DFT results

Task: estimate the r²SCAN result for HfNF in R-3m.
Answer: ΔEf -2.80 eV atom⁻¹

Task: estimate the r²SCAN+rVV10 result for Li2SnS3 in Cc.
Answer: ΔEf -1.04 eV atom⁻¹

Task: estimate the r²SCAN result for La2W2C3 in C2/m.
Answer: ΔEf -0.24 eV atom⁻¹

Q: What does r²SCAN+rVV10 give for Cs2PdF4 in I4/mmm?
A: The ΔEf is -2.40 eV atom⁻¹.

Task: estimate the PBEsol result for SrThSc2Si2 in I4mm.
Answer: ΔEf -0.47 eV atom⁻¹

Q: What does r²SCAN+rVV10 give for Zn4B6O12S in I-43m?
A: The ΔEf is -2.30 eV atom⁻¹.

Task: estimate the r²SCAN result for La2PdAu in Amm2.
Answer: ΔEf -0.86 eV atom⁻¹

Task: estimate the r²SCAN result for Co4Zn3Ge3 in C222.
Answer: ΔEf 0.12 eV atom⁻¹

Task: estimate the HSE06+D3 result for KLiBi2O6 in R3.
Answer: ΔEf -1.12 eV atom⁻¹

Q: What does r²SCAN give for CuAuO2 in C2/m?
A: The ΔEf is -0.46 eV atom⁻¹.

Q: What does r²SCAN+rVV10 give for PbHg(BO3)2 in R-3?
A: The ΔEf is -1.70 eV atom⁻¹.

Task: estimate the r²SCAN+rVV10 result for PbMgI4 in P2/m.
Answer: ΔEf -0.96 eV atom⁻¹

Q: What does r²SCAN give for Lu3ScV4O16 in P-4m2?
A: The ΔEf is -3.21 eV atom⁻¹.

Task: estimate the r²SCAN result for SnMo6S8 in P2/m.
Answer: ΔEf -0.54 eV atom⁻¹

Task: estimate the r²SCAN result for Rb6Na2Nb2O9 in P-1.
Answer: ΔEf -2.15 eV atom⁻¹

Q: What does r²SCAN give for TiReCoSi in F-43m?
A: The ΔEf is -0.48 eV atom⁻¹.

Task: estimate the r²SCAN result for Ir3Sn3B in P-62m.
Answer: ΔEf -0.07 eV atom⁻¹

Q: What does r²SCAN+rVV10 give for Cs2Cd2O3 in C2/m?
A: The ΔEf is -1.29 eV atom⁻¹.

Measurements on LaS (Fm-3m) find a formation enthalpy of -456 kJ/mol (298 K).
Task: estimate the r²SCAN result for LaS in P63/mmc.
Answer: ΔEf -2.24 eV atom⁻¹

Q: What does PBEsol give for Ba4Zn2SiSb3 in Cm?
A: The ΔEf is -0.72 eV atom⁻¹.

Q: What does r²SCAN+rVV10 give for TlScS2 in P63/mmc?
A: The ΔEf is -1.61 eV atom⁻¹.

Task: estimate the r²SCAN result for ZrTaC2 in R-3m.
Answer: ΔEf -0.89 eV atom⁻¹

Task: estimate the r²SCAN result for Dy2Pd2Cd in P4/mbm.
Answer: ΔEf -0.85 eV atom⁻¹

Task: estimate the r²SCAN result for LiAl2PN4 in I-42m.
Answer: ΔEf -1.29 eV atom⁻¹